1. the reaction cyclo[CH2CH2CH2CH2CH]* → cyclo[CH2CH2CH2CHCH]* + H* on N-terminated ε-TaN(10-11): optB88-vdW//rev-vdW-DF2 (remark: not checked against measurements) ΔE_rxn (species adsorbed separately) -0.73 eV
2. scission of surface-bound CCHCHCCHC(C)O into surface-bound CCHCHCCHCO and a carbon adatom on Rh(211): optB88-vdW//rev-vdW-DF2 (remark: not checked against measurements) ΔE_rxn (species adsorbed separately) -0.67 eV
3. SiH* → H* + Si* on the Si-terminated (111) surface of CoSi₂: RPBE//rev-vdW-DF2 (remark: not checked against measurements) ΔE_rxn (species adsorbed separately) 0.15 eV
4. CH₂C(C)C* + O* → CHC(C)C* + OH* on Ru(101̄5): optB88-vdW//rev-vdW-DF2 (remark: not checked against measurements) ΔE_rxn (species adsorbed separately) 1.07 eV
5. hydroxylated m-ZrO₂(1̄11) slab carrying 4.5 bridging OH per nm², reaction [C4H9S]* + Hf(NMe2)4 → NMe2* + [C4H9S]Hf(NMe2)3 (Hf(NMe2)4 = tetrakis(dimethylamido)hafnium) at a full inhibitor layer of butanethiol (bound by BuSH + OH* → C4H9S* + H2O; 3.0 per nm²), 1.33 nm² cell: ωB97M-V//r²SCAN+rVV10 (remark: not checked against measurements) reaction energy between isolated reactants and isolated products 0.75 eV
6. SiCl* → Cl* + Si* on Si-terminated IrSi(011) (b < a < c setting): rev-vdW-DF2 (remark: not checked against measurements) ΔE_rxn (species adsorbed separately) -0.21 eV
7. clean silicon (001) 2×1 surface with SB steps of the rebonded type, reaction SiH3CH3(g) → SiH2CH3* + H* (dissociative adsorption) at two neighbouring rebonded atoms at a step's foot (bare Si and bare Si), 4.73 nm² cell: RPBE//r²SCAN+rVV10 (remark: not checked against measurements; a structure isn't fully relaxed; its electronic state is in doubt; the steps were kept buckled, though a level form with spins is lower in some methods) ΔE_rxn from the separated reactants to the product -1.74 eV
8. 4H-SiC(0001̄) with bilayer-height steps and H termination away from the reaction site, reaction H(g) + F* → HF(g) (abstraction by a radical) at a surface Si atom at a step's edge, a neighbouring Si bears H, 2.62 nm² cell: RPBE//r²SCAN+rVV10 (remark: not checked against measurements) energy of the separated products relative to the separated reactants 0.32 eV
9. the reaction MoO(H2O)(NH)* → MoO(NH)* + H2O* on Mo/N-terminated β-Mo2N(001): optB88-vdW//rev-vdW-DF2 (remark: this method puts whole depositions too far uphill) ΔE_rxn (species adsorbed separately) -0.06 eV
10. RuCl₂(CO)₃* + SiI₃* → RuCl(CO)₃* + SiClI₃* on Ru/Si-terminated RuSi(110) (CsCl-type): rev-vdW-DF2 (remark: this method puts whole depositions too far uphill) ΔE_rxn (species adsorbed separately) 1.07 eV
11. the reaction Si2H6* + Cl* → SiH3SiH2* + HCl* on Mo(110) precovered with 5.3 Cl per nm², 1.12 nm² cell: optB88-vdW//rev-vdW-DF2 (remark: not checked against measurements; an adsorbate has partly split; it may split as it lands; the layer rearranges into a higher form than its reference, and a lower one may exist; an adsorbed state may be short-lived) ΔE_rxn (species adsorbed separately) 2.01 eV
12. step with initial state cyclo[CCHCHCHCH]* and final state CHCHCHCCH* on Cu (111): rev-vdW-DF2 (remark: not checked against measurements) ΔE_rxn (species adsorbed separately) 0.78 eV